BI3 on the (110) surface of molybdenum by detailed balance with unit sticking on r²SCAN+rVV10//rev-vdW-DF2 (remark: the same calculation in rev-vdW-DF2 missed its lab check on binding energies; some starts fell apart, so it may be short-lived) => log10 of the thermal desorption rate constant k_des in s⁻¹ at 200 °C -0.8, log10 of the thermal desorption rate constant k_des in s⁻¹ at 300 °C 2.2, log10 of the thermal desorption rate constant k_des in s⁻¹ at 400 °C 4.2
CO on the (111) surface of nickel by detailed balance with unit sticking on r²SCAN+rVV10//rev-vdW-DF2 (remark: the same calculation in rev-vdW-DF2 missed its lab check on binding energies) => log10 of the thermal desorption rate constant k_des in s⁻¹ at 200 °C -4.9, log10 of the thermal desorption rate constant k_des in s⁻¹ at 300 °C -1.3, log10 of the thermal desorption rate constant k_des in s⁻¹ at 400 °C 1.2
CO adsorbed on Al-terminated Al3Ta(110) by detailed balance with unit sticking on optB88-vdW//rev-vdW-DF2 (remark: the same calculation in rev-vdW-DF2 missed its lab check on binding energies) => log10 of the thermal desorption rate constant k_des in s⁻¹ at 200 °C 6.9, log10 of the thermal desorption rate constant k_des in s⁻¹ at 300 °C 8.4, log10 of the thermal desorption rate constant k_des in s⁻¹ at 400 °C 9.5
Al(C2H5)F2 surface species on a RuAl(100) slab with aluminum termination by detailed balance with unit sticking on RPBE//rev-vdW-DF2 (remark: the same calculation in rev-vdW-DF2 missed its lab check on binding energies) => log10 of the thermal desorption rate constant k_des in s⁻¹ at 200 °C 0.8, log10 of the thermal desorption rate constant k_des in s⁻¹ at 300 °C 3.9, log10 of the thermal desorption rate constant k_des in s⁻¹ at 400 °C 6.0
CH2CHCHCO on the (0001) surface of ruthenium by detailed balance with unit sticking on r²SCAN+rVV10//rev-vdW-DF2 (remark: the same calculation in rev-vdW-DF2 missed its lab check on binding energies) => log10 of the thermal desorption rate constant k_des in s⁻¹ at 200 °C -20.3, log10 of the thermal desorption rate constant k_des in s⁻¹ at 300 °C -13.4, log10 of the thermal desorption rate constant k_des in s⁻¹ at 400 °C -8.6
SiHCl3 surface species on a Mo5Si3(110) slab with silicon termination by detailed balance with unit sticking on r²SCAN+rVV10//rev-vdW-DF2 (remark: the same calculation in rev-vdW-DF2 missed its lab check on binding energies) => log10 of the thermal desorption rate constant k_des in s⁻¹ at 200 °C 12.0, log10 of the thermal desorption rate constant k_des in s⁻¹ at 300 °C 12.6, log10 of the thermal desorption rate constant k_des in s⁻¹ at 400 °C 12.9
TiBr3(ads) on TiSi(210) (Si-term., b < c < a) by detailed balance with unit sticking on r²SCAN+rVV10//rev-vdW-DF2 (remark: the same calculation in rev-vdW-DF2 missed its lab check on binding energies) => log10 of the thermal desorption rate constant k_des in s⁻¹ at 200 °C -16.0, log10 of the thermal desorption rate constant k_des in s⁻¹ at 300 °C -10.2, log10 of the thermal desorption rate constant k_des in s⁻¹ at 400 °C -6.1
CH3CH(CH3)NH2 adsorbed on Ni/Si-terminated NiSi(010) (axes b < a < c) by detailed balance with unit sticking on optB88-vdW//rev-vdW-DF2 (remark: the same calculation in rev-vdW-DF2 missed its lab check on binding energies) => log10 of the thermal desorption rate constant k_des in s⁻¹ at 200 °C 1.5, log10 of the thermal desorption rate constant k_des in s⁻¹ at 300 °C 4.2, log10 of the thermal desorption rate constant k_des in s⁻¹ at 400 °C 6.0
Ir(CH2CHCH2)3 on the (211) surface of iridium by detailed balance with unit sticking on optB88-vdW//rev-vdW-DF2 (remark: the same calculation in rev-vdW-DF2 missed its lab check on binding energies) => log10 of the thermal desorption rate constant k_des in s⁻¹ at 200 °C -37.8, log10 of the thermal desorption rate constant k_des in s⁻¹ at 300 °C -27.9, log10 of the thermal desorption rate constant k_des in s⁻¹ at 400 °C -20.9
SiH3CH3 surface species on a CoSi2(111) slab with silicon termination by detailed balance with unit sticking on rev-vdW-DF2 (remark: this method missed its lab check on binding energies) => log10 of the thermal desorption rate constant k_des in s⁻¹ at 200 °C 12.2, log10 of the thermal desorption rate constant k_des in s⁻¹ at 300 °C 12.5, log10 of the thermal desorption rate constant k_des in s⁻¹ at 400 °C 12.7
Si-terminated hexagonal MoSi2(10-11) with adsorbed MoOCl4 by detailed balance with unit sticking on RPBE//rev-vdW-DF2 (remark: the same calculation in rev-vdW-DF2 missed its lab check on binding energies) => log10 of the thermal desorption rate constant k_des in s⁻¹ at 200 °C 4.3, log10 of the thermal desorption rate constant k_des in s⁻¹ at 300 °C 6.7, log10 of the thermal desorption rate constant k_des in s⁻¹ at 400 °C 8.4
cyclo[CH2CH2CH2CH2CH2CH2] adsorbed on Al-terminated γ-TiAl(110) by detailed balance with unit sticking on rev-vdW-DF2 (remark: this method missed its lab check on binding energies) => log10 of the thermal desorption rate constant k_des in s⁻¹ at 200 °C 11.4, log10 of the thermal desorption rate constant k_des in s⁻¹ at 300 °C 11.9, log10 of the thermal desorption rate constant k_des in s⁻¹ at 400 °C 12.3
N(CH3)3 adsorbate on the Al/Co-terminated CoAl(110) facet by detailed balance with unit sticking on r²SCAN+rVV10//rev-vdW-DF2 (remark: the same calculation in rev-vdW-DF2 missed its lab check on binding energies; the slab's lower magnetic state isn't used) => log10 of the thermal desorption rate constant k_des in s⁻¹ at 200 °C 7.2, log10 of the thermal desorption rate constant k_des in s⁻¹ at 300 °C 8.8, log10 of the thermal desorption rate constant k_des in s⁻¹ at 400 °C 9.9
Ru/Si-terminated CsCl-structured RuSi(110) with adsorbed cyclo[CH2CH2CH2CH2CH2CH2] by detailed balance with unit sticking on r²SCAN+rVV10//rev-vdW-DF2 (remark: the same calculation in rev-vdW-DF2 missed its lab check on binding energies) => log10 of the thermal desorption rate constant k_des in s⁻¹ at 200 °C 8.9, log10 of the thermal desorption rate constant k_des in s⁻¹ at 300 °C 10.0, log10 of the thermal desorption rate constant k_des in s⁻¹ at 400 °C 10.7
cyclo[CH2CH2CH2CHCH] adsorbed on Cu(111) by detailed balance with unit sticking on optB88-vdW//rev-vdW-DF2 (remark: the same calculation in rev-vdW-DF2 missed its lab check on binding energies) => log10 of the thermal desorption rate constant k_des in s⁻¹ at 200 °C 10.1, log10 of the thermal desorption rate constant k_des in s⁻¹ at 300 °C 11.1, log10 of the thermal desorption rate constant k_des in s⁻¹ at 400 °C 11.9
SiH3N(C(CH3)(NCH(CH3)2))(CH(CH3)2)/NiSi2(111) (Si-terminated) by detailed balance with unit sticking on r²SCAN+rVV10//rev-vdW-DF2 (remark: the same calculation in rev-vdW-DF2 missed its lab check on binding energies) => log10 of the thermal desorption rate constant k_des in s⁻¹ at 200 °C 11.6, log10 of the thermal desorption rate constant k_des in s⁻¹ at 300 °C 12.7, log10 of the thermal desorption rate constant k_des in s⁻¹ at 400 °C 13.4
Si2H6 on the silicon-terminated IrSi(011) surface, Miller index referred to axes b < a < c by detailed balance with unit sticking on r²SCAN+rVV10//rev-vdW-DF2 (remark: the same calculation in rev-vdW-DF2 missed its lab check on binding energies; some starts fell apart, so it may be short-lived) => log10 of the thermal desorption rate constant k_des in s⁻¹ at 200 °C 10.2, log10 of the thermal desorption rate constant k_des in s⁻¹ at 300 °C 11.1, log10 of the thermal desorption rate constant k_des in s⁻¹ at 400 °C 11.6
WCl5 adsorbed on W(110) by detailed balance with unit sticking on RPBE//rev-vdW-DF2 (remark: the same calculation in rev-vdW-DF2 missed its lab check on binding energies; some starts fell apart, so it may be short-lived) => log10 of the thermal desorption rate constant k_des in s⁻¹ at 200 °C -19.3, log10 of the thermal desorption rate constant k_des in s⁻¹ at 300 °C -12.8, log10 of the thermal desorption rate constant k_des in s⁻¹ at 400 °C -8.3
surface-bound CH3NH2 on silicon-terminated tetragonal WSi2(112) by detailed balance with unit sticking on r²SCAN+rVV10//rev-vdW-DF2 (remark: the same calculation in rev-vdW-DF2 missed its lab check on binding energies) => log10 of the thermal desorption rate constant k_des in s⁻¹ at 200 °C 2.2, log10 of the thermal desorption rate constant k_des in s⁻¹ at 300 °C 4.7, log10 of the thermal desorption rate constant k_des in s⁻¹ at 400 °C 6.4
CH3OH adsorbed on Pt(111) by detailed balance with unit sticking on rev-vdW-DF2 (remark: this method missed its lab check on binding energies) => log10 of the thermal desorption rate constant k_des in s⁻¹ at 200 °C 10.5, log10 of the thermal desorption rate constant k_des in s⁻¹ at 300 °C 11.4, log10 of the thermal desorption rate constant k_des in s⁻¹ at 400 °C 11.9
CO2 on β-Mo2N(001) with both Mo and N atoms in the terminating layer by detailed balance with unit sticking on r²SCAN+rVV10//rev-vdW-DF2 (remark: the same calculation in rev-vdW-DF2 missed its lab check on binding energies) => log10 of the thermal desorption rate constant k_des in s⁻¹ at 200 °C -6.6, log10 of the thermal desorption rate constant k_des in s⁻¹ at 300 °C -2.6, log10 of the thermal desorption rate constant k_des in s⁻¹ at 400 °C 0.2
Nb(CH3)3Cl2 surface species on a NbSi2(10-12) slab with silicon termination by detailed balance with unit sticking on optB88-vdW//rev-vdW-DF2 (remark: the same calculation in rev-vdW-DF2 missed its lab check on binding energies) => log10 of the thermal desorption rate constant k_des in s⁻¹ at 200 °C 5.6, log10 of the thermal desorption rate constant k_des in s⁻¹ at 300 °C 8.3, log10 of the thermal desorption rate constant k_des in s⁻¹ at 400 °C 10.2
CH2CHCHCH2 adsorbed on Al-terminated θ-CuAl2(001) by detailed balance with unit sticking on r²SCAN+rVV10//rev-vdW-DF2 (remark: the same calculation in rev-vdW-DF2 missed its lab check on binding energies) => log10 of the thermal desorption rate constant k_des in s⁻¹ at 200 °C -2.0, log10 of the thermal desorption rate constant k_des in s⁻¹ at 300 °C 1.7, log10 of the thermal desorption rate constant k_des in s⁻¹ at 400 °C 4.2
Al(CH3)I2 surface species on an Al3Ti(110) slab with aluminum termination by detailed balance with unit sticking on r²SCAN+rVV10//rev-vdW-DF2 (remark: the same calculation in rev-vdW-DF2 missed its lab check on binding energies; some starts fell apart, so it may be short-lived) => log10 of the thermal desorption rate constant k_des in s⁻¹ at 200 °C -4.1, log10 of the thermal desorption rate constant k_des in s⁻¹ at 300 °C -0.4, log10 of the thermal desorption rate constant k_des in s⁻¹ at 400 °C 2.1
Al(N(CH3)2)2Cl surface species on the (Al,Ir)-terminated IrAl(110) facet by detailed balance with unit sticking on optB88-vdW//rev-vdW-DF2 (remark: the same calculation in rev-vdW-DF2 missed its lab check on binding energies) => log10 of the thermal desorption rate constant k_des in s⁻¹ at 200 °C -12.6, log10 of the thermal desorption rate constant k_des in s⁻¹ at 300 °C -7.0, log10 of the thermal desorption rate constant k_des in s⁻¹ at 400 °C -3.1
CH3CH2CHCH2 on the silicon-terminated PtSi(011) surface, Miller index referred to axes b < a < c by detailed balance with unit sticking on RPBE//rev-vdW-DF2 (remark: the same calculation in rev-vdW-DF2 missed its lab check on binding energies) => log10 of the thermal desorption rate constant k_des in s⁻¹ at 200 °C 8.5, log10 of the thermal desorption rate constant k_des in s⁻¹ at 300 °C 10.2, log10 of the thermal desorption rate constant k_des in s⁻¹ at 400 °C 11.3
adsorbed atomic Br on Si-terminated Mo3Si(110) by detailed balance with unit sticking on r²SCAN+rVV10//rev-vdW-DF2 (remark: the same calculation in rev-vdW-DF2 missed its lab check on binding energies) => log10 of the thermal desorption rate constant k_des in s⁻¹ at 200 °C -17.3, log10 of the thermal desorption rate constant k_des in s⁻¹ at 300 °C -11.8, log10 of the thermal desorption rate constant k_des in s⁻¹ at 400 °C -8.0
SiI2 adsorbate on the Si/Ti-terminated Ti5Si3(0001) facet by detailed balance with unit sticking on RPBE//rev-vdW-DF2 (remark: the same calculation in rev-vdW-DF2 missed its lab check on binding energies; the program warned about an electronic state; some starts fell apart, so it may be short-lived) => log10 of the thermal desorption rate constant k_des in s⁻¹ at 200 °C -11.4, log10 of the thermal desorption rate constant k_des in s⁻¹ at 300 °C -6.4, log10 of the thermal desorption rate constant k_des in s⁻¹ at 400 °C -2.9
H2O/ScSi(010) (Sc/Si-terminated, axis convention c < a < b) by detailed balance with unit sticking on optB88-vdW//rev-vdW-DF2 (remark: the same calculation in rev-vdW-DF2 missed its lab check on binding energies) => log10 of the thermal desorption rate constant k_des in s⁻¹ at 200 °C 6.3, log10 of the thermal desorption rate constant k_des in s⁻¹ at 300 °C 7.8, log10 of the thermal desorption rate constant k_des in s⁻¹ at 400 °C 8.8
Al(CH3CH(CH2)CH3)2(N(CH3)2) adsorbed on Al/Sc-terminated Al3Sc(111) by detailed balance with unit sticking on rev-vdW-DF2 (remark: this method missed its lab check on binding energies) => log10 of the thermal desorption rate constant k_des in s⁻¹ at 200 °C -1.1, log10 of the thermal desorption rate constant k_des in s⁻¹ at 300 °C 2.5, log10 of the thermal desorption rate constant k_des in s⁻¹ at 400 °C 5.1
chd adsorbed on Si/Ti-terminated C54-TiSi2(131) (axes a < b < c), chd: 1,3-cyclohexadiene by detailed balance with unit sticking on r²SCAN+rVV10//rev-vdW-DF2 (remark: the same calculation in rev-vdW-DF2 missed its lab check on binding energies) => log10 of the thermal desorption rate constant k_des in s⁻¹ at 200 °C -2.4, log10 of the thermal desorption rate constant k_des in s⁻¹ at 300 °C 1.1, log10 of the thermal desorption rate constant k_des in s⁻¹ at 400 °C 3.6
SiO adsorbate on the Co/Si-terminated CoSi(100) facet by detailed balance with unit sticking on r²SCAN+rVV10//rev-vdW-DF2 (remark: the same calculation in rev-vdW-DF2 missed its lab check on binding energies; the slab's lower magnetic state isn't used) => log10 of the thermal desorption rate constant k_des in s⁻¹ at 200 °C -15.1, log10 of the thermal desorption rate constant k_des in s⁻¹ at 300 °C -9.6, log10 of the thermal desorption rate constant k_des in s⁻¹ at 400 °C -5.8